{"formula": "C₁₈H₁₆Cl₄N₂O₂", "sg": "P1̄, No. 2", "xc": "r2SCAN+rVV10", "E_form [eV per atom]": -0.15}
{"formula": "Y₂MnCuC", "sg": "P4/mmm, No. 123", "xc": "DFT-r2SCAN", "E_form [eV per atom]": -0.29}
{"formula": "Sc3RuRh2", "sg": "P4/mmm", "xc": "DFT-r2SCAN", "E_form [eV per atom]": -0.94}
{"formula": "Tl₂PbHgO₂", "sg": "P2₁/m, No. 11", "xc": "r2SCAN+rVV10", "E_form [eV per atom]": -0.71}
{"formula": "CuAg₄In", "sg": "P4/mmm, No. 123", "xc": "DFT-r2SCAN", "E_form [eV per atom]": 0.04}
{"formula": "CuTiF6", "sg": "P-1", "xc": "DFT-r2SCAN", "E_form [eV per atom]": -2.98}
{"formula": "MgIn₄Sn", "sg": "P6̄m2, No. 187", "xc": "DFT-r2SCAN", "E_form [eV per atom]": 0.03}
{"formula": "Li₂Hf(OH)₆", "sg": "R3̄, No. 148", "xc": "r2SCAN+rVV10", "E_form [eV per atom]": -1.84}
{"formula": "K₂SnAs₂O₆", "sg": "P3̄m1, No. 164", "xc": "DFT-r2SCAN", "E_form [eV per atom]": -1.69}
{"formula": "Ca₄Bi₂O", "sg": "P2₁/m, No. 11", "xc": "r2SCAN+rVV10", "E_form [eV per atom]": -1.66}
{"formula": "TiV₆Al₂", "sg": "C2/m, No. 12", "xc": "DFT-r2SCAN", "E_form [eV per atom]": -0.17}
{"formula": "NiPdPtAl", "sg": "Pmmm, No. 47", "xc": "DFT-r2SCAN", "E_form [eV per atom]": -0.62}
{"formula": "Tb₄GaSbS₉", "sg": "Aea2, No. 41", "xc": "DFT-r2SCAN", "E_form [eV per atom]": -1.81}
{"formula": "NbRuAu", "sg": "Cmcm, No. 63", "xc": "DFT-r2SCAN", "E_form [eV per atom]": -0.18}
{"formula": "Li2NiNpO6", "sg": "P1", "xc": "r2SCAN+U", "E_form [eV per atom]": -2.02}
{"formula": "TlSb(SO₄)₂", "sg": "P3̄, No. 147", "xc": "DFT-r2SCAN", "E_form [eV per atom]": -1.37}
{"formula": "ZrTi₂Ni₃PdAs₄", "sg": "Pm, No. 6", "xc": "DFT-r2SCAN", "E_form [eV per atom]": -0.78}
{"formula": "Mg₅Pt₆Ga", "sg": "Immm, No. 71", "xc": "DFT-r2SCAN", "E_form [eV per atom]": -0.89}
{"formula": "MnO₂", "sg": "R3̄m, No. 166", "xc": "r2SCAN+U+rVV10", "E_form [eV per atom]": -1.78, "experimental value": "MnO2 (phase not stated): formation enthalpy = -124.5 kcal/mol (298 K, crystalline)"}
{"formula": "Zr₄Au₃", "sg": "I4/mmm, No. 139", "xc": "DFT-r2SCAN", "E_form [eV per atom]": -0.52}
{"formula": "Mg₂Pd₃P₂", "sg": "C2/m, No. 12", "xc": "DFT-r2SCAN", "E_form [eV per atom]": -0.61}
{"formula": "Na₂Cu₅Si₄O₁₄", "sg": "P1̄, No. 2", "xc": "r2SCAN+U", "E_form [eV per atom]": -2.07}
{"formula": "Ti₃SeBr₄Cl₃", "sg": "P3, No. 143", "xc": "r2SCAN+U+rVV10", "E_form [eV per atom]": -1.56}
{"formula": "Sr₂Au₃Sn", "sg": "Pmm2, No. 25", "xc": "DFT-r2SCAN", "E_form [eV per atom]": -0.77}
{"formula": "YAu6In2", "sg": "C2/m", "xc": "DFT-r2SCAN", "E_form [eV per atom]": -0.40}
{"formula": "Ta2Cr4C3As3", "sg": "C2/c", "xc": "DFT-r2SCAN", "E_form [eV per atom]": -0.28}
{"formula": "Sr₂InPbP", "sg": "P2₁/m, No. 11", "xc": "r2SCAN+rVV10", "E_form [eV per atom]": -0.83}
{"formula": "MgGa₉Al₂", "sg": "P6/mmm, No. 191", "xc": "DFT-r2SCAN", "E_form [eV per atom]": 0.10}
{"formula": "CdAs₂", "sg": "P4₁2₁2, No. 92", "xc": "r2SCAN+rVV10", "E_form [eV per atom]": -0.11, "experimental value": "CdAs2 (tetragonal, I4122): formation enthalpy = -17.5 kJ/mol (298 K)"}
{"formula": "Sr₂OTe", "sg": "Cmcm, No. 63", "xc": "r2SCAN+rVV10", "E_form [eV per atom]": -2.44}
{"formula": "Sr8PdRh3O16", "sg": "I-4", "xc": "DFT-r2SCAN", "E_form [eV per atom]": -2.17}
{"formula": "Ca4Au5Zn2", "sg": "P2/m", "xc": "DFT-r2SCAN", "E_form [eV per atom]": -0.66}